Computed values

At the r2SCAN+rVV10 level, a single Si atom adsorbed on clean InAs(110) (remark: not checked against measurements; a lower site may have been missed; one such structure, met by chance) shows an adsorption energy from the free atom, once it has entered or rearranged the surface of -3.700 eV.
According to r2SCAN with half a core hole, an O atom (neighbours Zn at 2.03 Å (which has 4 O), In at 2.15 Å (6 O), In at 2.15 Å (6 O), In at 2.39 Å (6 O)) in amorphous indium zinc oxide with an atomic In:Zn ratio of 5:1 (melt-quench model no. 4, without defects, 1 eV smearing, energy calibration from the experimental ZnO peak position) (remark: not checked against measurements; a learned potential made the glass) has a peak cross-section of the O K-edge absorption (1st of 3 peaks) of 0.94 Mb, a peak cross-section of the O K-edge absorption (2nd of 3 peaks) of 1.05 Mb and a peak cross-section of the O K-edge absorption (3rd of 3 peaks) of 0.94 Mb.